DFT results

With r²SCAN, we obtain for Sr3Pd2Ag9 (Immm) a nearest-neighbour Ag–Ag distance of 2.76 Å, a dNN(Pd–Ag) of 2.81 Å, a dNN(Sr–Pd) of 3.15 Å and a dNN(Sr–Ag) of 3.18 Å.
With r²SCAN, we obtain for Sc2MgPd (P4/mmm) an Im ε_inter at ħω = 3 eV of 6.8 and an Im ε_inter at ħω = 5 eV of 11.
With r²SCAN, we obtain for MnNi2Au (P4/mmm) a reflection dip wavelength λ_dip of 460 nm and a reflectance at the dip of 57 %.
Calculations on 8H-SiC with r²SCAN yield a me* of 0.40 m₀. Experiment gives SiC (α, P63mc) an electron mass of 0.6 m_e (averaged effective mass).